Simulation summary

With rev-vdW-DF2, we obtain for solid Os(C9H12)(acac)2 (C9H12 has SMILES C1=CC2CC=CC(C1)C2) (molecular crystal, space group P-1, 2 formula units per primitive cell, hypothetical packing copied from the Ru analogue) (remark: this method missed its lab check on differences between like compounds; probably too high, as the crystal has no thermal expansion or disorder) a sublimation entropy at 298 K and 1 bar of 248 J/(mol K).
With rev-vdW-DF2, we obtain for the sublimation Mg4(OiPr)4(Me)4(s) → Mg4(OiPr)4(Me)4(g) (molecular crystal, space group P2/c, 2 formula units per primitive cell) (remark: this method missed its lab check on differences between like compounds; probably too high, as the crystal has no thermal expansion or disorder) a sublimation entropy at 298 K and 1 bar of 256 J/(mol K).
Calculations on solid Cr(C2HF2N)(CO)5 (C2HF2N has SMILES [C-]#[N+]C(F)F) (crystal of discrete molecules packed in P-1, 2 f.u. in the primitive cell) with rev-vdW-DF2 (remark: this method missed its lab check on differences between like compounds; probably too high, as the crystal has no thermal expansion or disorder; a very soft mode may overstate the entropy and pressure) yield a sublimation entropy at 298 K and 1 bar of 269 J/(mol K).
Calculations on the sublimation 1/2 In2(C2H6NO)2(Et)4(s) → InC6H16NO(g) (C2H6NO has SMILES NCC[O-]) (hypothetical P21/c molecular crystal with 2 formula units in the primitive cell, packing taken from the Al analog) with rev-vdW-DF2 (remark: this method missed its lab check on differences between like compounds; probably too high, as the crystal has no thermal expansion or disorder) yield a sublimation entropy at 298 K and 1 bar of 218 J/(mol K).